DFT results

[r2SCAN+rVV10] clean (110) surface of tungsten, reaction [S]* + Hf(MeCp)2Me(OMe) → Me* + [S]Hf(MeCp)2(OMe)* (Hf(MeCp)2Me(OMe) = methoxo(methyl)bis(methylcyclopentadienyl)hafnium) at a full inhibitor layer of butanethiol (bound by BuSH → C4H9* + S* + ½ H2; 2.7 per nm²), surface cell area 1.48 nm² (remark: not checked against measurements; from a constrained structure, not a true saddle): transition-state energy (relative to the separated reactants) = 0.77 eV, activation barrier (from the adsorbed state) = 1.68 eV